| Formula | Space group | System | Method | Remark | Result |
|---|---|---|---|---|---|
| amorphous In-Zn oxide (In:Zn = 5:1) | - | O atom (bonded to 4 In at 2.14 to 2.30 Å), defect-free, quenched sample 6 | LAK on r2SCAN geometries | such values missed their lab check; a learned potential made the glass | nuclear quadrupole coupling constant C_Q of ¹⁷O 1.26 MHz |
| GaAs | F-43m | Zn substituting for Ga at the As core of the full 60° dislocation, Burgers vector 1/2⟨110⟩, line along ⟨110⟩, glide plane (111), core structure: glide set, with a 5/7 ring and a single period, one defect per 16.0 Å of line | r2SCAN meta-GGA | this method missed its lab check in Si; includes the potential of a charged line, which depends on the cell | binding energy to the dislocation in charge state -1 (positive = attractive) 0.26 eV |
| (101)-oriented alpha-cristobalite SiO2 with 4.9 Q3 Si-OH surface sites per nm² | - | band of the O-H stretch of weakly hydrogen-bonded OH bonded to Hf and Si (mixed with the O-H stretch of hydrogen-bonded OH bonded to Si; one mode per cell) at the reacting site after the step O-HfCl3* + HCOOH → O-HfCl2(O2CH)* + HCl (earlier: HfCl4 binds at O-H and loses Cl as HCl), 1.6 nm² cell | r2SCAN+rVV10 | such values missed their lab check in r2SCAN+rVV10; the product may have lower forms | harmonic vibrational wavenumber ν̃ 3613 cm-1; harmonic frequency with H replaced by D 2632 cm-1 |
| corundum (Al2O3) | - | Cu-Ga pair (Cu(i)–Ga(Al)), charge +3, spin 1, about C1 symmetry, nucleus: O with 1 Cu at 1.92 Å and 4 Al at 1.92 to 2.12 Å, 1.92 Å from the atom with the most spin | DD-PBE0 on HSE06 geometries | - | isotropic ¹⁷O HFCC -19.9 MHz; anisotropic part b of the ¹⁷O hyperfine interaction (A∥ = a_iso + 2b) -14.8 MHz; quadrupolar coupling constant χ of oxygen-17 -3.49 MHz; net spin within the atom's Voronoi cell 0.153 electrons |
| bare Ir(111) surface | - | band of the antisymmetric Ir-O stretch of O bonded to three Ir (2 modes per cell) at the reacting site after the step RuO4 → RuO3* + O*, 1.0 nm² cell | DFT (PBEsol) | not checked against measurements; the product may have lower forms | IR band intensity per simulation cell (electric field along the surface normal) 0.0 km/mol |
| TaN | P-62m | Be on Ta's site, the lowest of the inequivalent sites | optB86b-vdW on r2SCAN geometries | not checked against measurements; may not be converged with the cell's size | heat of solution of beryllium (references: bulk Be and bulk Ta) 2.06 eV |
| structurally rearranged model of a-Si3N4 with F and NH species | - | one impact of a neutral 25 eV He atom, incident along the normal, on a line that passes 1.77 Å from H 0.7 Å above the top and 1.30 Å from N at the top, slab at 0 K | r2SCAN molecular dynamics | not checked against measurements; one trajectory, not a mean; a learned potential made the glass | E_kin(reflected He) 13.57 eV; final-to-initial energy ratio of scattered He 54.3 %; exit angle of the scattered He from the surface normal 57 °; scattering angle of reflected He relative to the incident direction 123 ° |
| wurtzite AlN | - | H-Hf pair (H(i)–Hf(Al)), charge 0, atom: N with 4 Al at 1.91 to 1.94 Å, 3.0 Å from the defect | PBEsol ΔSCF on r2SCAN geometries | such values missed their lab check | E_B(N 1s) − E_B(N 1s, perfect crystal) 0.29 eV |
| free-standing (-111) slab of monoclinic (P21/c) ZrO2 with 6 cation layers | - | bare, doped with 2 Nd for Zr and 1 O vacancy per 44 Å² cell, dopants in the outermost cation layer | r2SCAN on r2SCAN+rVV10 geometries | the same calculation in r2SCAN+rVV10 missed its lab check | dopant segregation energy referenced to the mid-film site, negative when segregation is favored -1.194 eV per Nd |
| Ge(111), with one H on each top Ge atom | - | etch step (*Ge)3GeH + I(g) → (*Ge)3Ge• + HI(g) (I• taking H), 1.25 nm² cell | RPBE//r2SCAN+rVV10 | r2SCAN+rVV10 missed its lab check on barriers; a barrierless path may exist; a lower path may exist; no saddle was found; semilocal DFT tends to lower or remove radicals' barriers | barrier height ΔE‡ above the adsorbed pre-reaction complex 0.09 eV |
| uncharged aqueous species [Hf(C5H7NO4)(OH)2(H2O)2] | - | pentagonal bipyramidal, singlet, ligand bound by 1 amine N and 2 carboxyl O; ligand, in any protonation state: L-glutamate | ωB97M-V/SMD//B3LYP-D4 with 12 explicit outer waters | - | total IAO charge of the explicit outer hydration shell -0.11 e |
| O_i point defect near the interface of a-HfO2 on a-In2O3 | - | 2.4 Å into the amorphous HfO2 from interface 1, bonded to 1 Hf + 2 O at charge +2, bonded to 2 Hf + 2 In at charge -2 | TASK | one site in one model; shallow levels aren't counted; the defect moves or rebonds away from this site | q(E_F = E_VBM), a-In2O3 1 e; stable charge state with the Fermi level at the conduction band minimum of a-In2O3 -2 e |
| wurtzite CdS (P63mc) with an In-for-Cd substitution level of 2.78%, 5.5×10²⁰ per cm³ | - | periodic array of neutral dopants, at the undoped r2SCAN+rVV10 lattice, no spin-orbit coupling | HSE06 on r2SCAN geometries | not checked against measurements | Fermi level position above the conduction band edge of the undoped host in the rigid-band approximation (RBA) at the same electron count 0.954 eV; Fermi-level DOS of the undoped crystal in the rigid-band approximation (RBA) at the same electron density n 1.2e+21 per eV per cm³ |
| a-In–Ga–Zn–O with cation ratio In:Ga:Zn = 1:4:1 | - | O atom (bonded to 2 In and 1 Ga; 2.82 Å from the defect) at an O vacancy holding one H (charge -1; as H on metal; the missing O was bonded to 3 Ga; nearest metals Ga at 1.7 Å, Ga at 1.7 Å, Ga at 1.7 Å, Ga at 3.5 Å and Ga at 3.7 Å) | LAK on r2SCAN geometries | such values missed their lab check; a learned potential made the glass; metals trap two of the electrons, and in HSE06 such forms are almost never as stable as charge +1 | nuclear quadrupole coupling constant C_Q of ¹⁷O 4.82 MHz |
| ZrB2 | P6/mmm | Bi diffusing by the vacancy mechanism, on Zr's site, paired with a vacancy of Zr | PBEsol on r2SCAN geometries | not checked against measurements; an upper bound; activation energies built on it missed their lab check | migration energy in the (001) plane 5.50 eV; upper limit on the migration energy for diffusion in all three dimensions 8.55 eV; energy of the highest solute–vacancy exchange transition state above the lowest-energy solute–vacancy pair 1.21 eV |
| wurtzite GaN | P63mc | interstitial Fe, charge +2, 4 unpaired electrons, no free-carrier scattering, averaged over directions | PBEsol (partly with r2SCAN force constants) + T-matrix and Boltzmann transport | the same calculation in r2SCAN missed its lab check on dopants that give free carriers; the defect's scattering is probably a little low; leaves out scattering by the defect's spin or reorientation | phonon thermal conductivity at 300 K and a defect density of 1 × 10¹⁷ cm⁻³ 224 W/m-K; κ_L at 300 K with 1 × 10¹⁸ defects/cm³ 218 W/m-K; lattice heat conductivity for 1 × 10¹⁹ defects per cubic centimeter at 300 K 178 W/m-K; lattice thermal conductivity (LTC) with 1 × 10^20 defects/cm^3 at T = 300 K 89.8 W/m-K; lattice thermal conductivity κ_L (300 K, 1e21 defects/cm³) 33.2 W/m-K |
| the gas-phase reaction Ta(SiH3)F4 → TaF4 + SiH3 | - | - | a collision-limit estimate on CCSD(T)//PBE0-D3(BJ) | not checked against measurements | upper bound on log10(k∞/s⁻¹) at 200 °C -7.0; upper bound on log10(k∞/s⁻¹) at 300 °C -2.7; upper bound on log10(k∞/s⁻¹) at 400 °C 0.4 |
| gaseous ZnEt(OSiMe3) | - | name: ethyl(trimethylsiloxo)zinc | G0W0@ωB97X-D3(BJ)//ωB97X-D3(BJ) | not checked against measurements | BE of occupied level 8 (levels counted from the highest, degeneracies grouped) 13.7 eV; BE of occupied level 9 (levels counted from the highest, degeneracies grouped) 14.2 eV; BE of occupied level 10 (levels counted from the highest, degeneracies grouped) 14.3 eV; BE of occupied level 11 (levels counted from the highest, degeneracies grouped) 14.6 eV; BE of occupied level 12 (levels counted from the highest, degeneracies grouped) 15.2 eV; BE of occupied level 13 (levels counted from the highest, degeneracies grouped) 15.3 eV |
| C_i point defect near the interface of a-HfO2 on a-InGaZn4O7 | - | 4.5 Å into the amorphous InGaZn4O7 from interface 2, bonded to 3 O at charge +4, bonded to 1 Ga + 2 O at charge +2 | TASK | one site in one model; a metastable level in HSE06; the glass itself may hold the carrier; includes a wider rearrangement of the stack; the defect moves or rebonds away from this site; not converged with the cell's size; the same calculation in HSE06 missed its lab check | E_t − E_v (+4/+3), a-InGaZn4O7 1.80 eV; E_t − E_v (+3/+2), a-InGaZn4O7 0.73 eV |
| F at the (21-31) twin GB in Ru (hcp) | - | substituting for Ru, 1.07 solute atoms per nm² | r2SCAN + Landauer transport | this method missed its lab check on pure metals' clean boundaries; may not be converged | segregation-induced change in GB specific resistance 0.072 fΩ m²; specific resistance (resistance × area) 0.840 fΩ m²; mean probability of electron backscattering at the interface 56.0 %; Landauer conductance divided by cross-sectional area 0.6672 ×10¹⁵ S/m² |
| fluorinated hexagonal La2O3(0001), with 15.0 F per nm² | - | band of the La-F stretch of F bonded to three La (mixed with the symmetric La-F stretch of F bonded to two La; antisymmetric La-F stretch of F bonded to three La; one mode per cell), 1.2 nm² cell | DFT (PBEsol) | not checked against measurements; one of several forms of this termination; less sure, as it couples to atoms that were held | IR band intensity per simulation cell (electric field along the surface normal) 17 km/mol |
| vacancy-compensated Er-doped Pca2₁ ZrO2, Er on 6.25% of cation sites and vacancies on 1.56% of O sites | - | (001) film at -2% biaxial strain, one quasi-random Zr30Er2O63 cell, lowest unconstrained path found for polarization reversal in 32 formula units | HSE06 on r2SCAN+rVV10 geometries | 4f levels left out | calculated energy gap (at the transition state) 5.3 eV |
| zinc-blende SiC | - | vacancy-O pair (V(Si)–O(C)), in its lowest form at each charge | r2SCAN meta-GGA | the spin is unsure; one charge would lose its carrier to a band; not checked against measurements | E(0/1-) - E_VBM 1.81 eV; rate of change with pressure of E_T − E_V for the (0/-1) level 2 meV/GPa; pressure coefficient of the energy separation from the (0/-1) level up to the CBM -5 meV/GPa |
| HfO2 | Pca21 | N on O's site, on the O site with 4 Hf neighbours at a mean 2.18 Å, net spin 0 μB at charge +5 and 1 μB at charge +4, in a metastable form at charge +4 | r2SCAN meta-GGA | it has rearranged away from the named sites; one charge is never the lowest (negative U); an unsure charge correction; a lower structure may be missing; such energies were too low in their lab check | vertical emission energy for radiative capture of an electron by the defect in charge state +5 0.81 eV; E_opt (vertical), hole photoionization to the valence band from charge +5 4.12 eV |